thermal ALD of ScSi on Sc/Si-terminated ScSi(010) (axes c < a < b) from Sc(Me-amd)Cp2, then SiH4, doses: 10 Pa for 2 s then 100 Pa for 10 s, with 5 s purges, Me-amd: N,N'-dimethylacetamidinate
functional: a mean-field microkinetic model on RPBE//rev-vdW-DF2 (worse than guessing on published processes)
remark: this model missed its lab check; the model has no silicide that is richer in Si; the precursor already loosens a ligand as it lands; the model has no sink for the precursor's carbon, so any that stays limits growth; no growth of ScSi; that may be false, as this functional puts deposition too far uphill
net Sc gain per ALD cycle at a substrate temperature of 100 °C: 0.00 atoms/nm²
net Si gain per ALD cycle at a substrate temperature of 100 °C: 0.00 atoms/nm²
net Sc gain per ALD cycle at a substrate temperature of 200 °C: 0.00 atoms/nm²
net Si gain per ALD cycle at a substrate temperature of 200 °C: 0.00 atoms/nm²
net Sc gain per ALD cycle at a substrate temperature of 400 °C: 0.00 atoms/nm²
net Si gain per ALD cycle at a substrate temperature of 400 °C: 0.00 atoms/nm²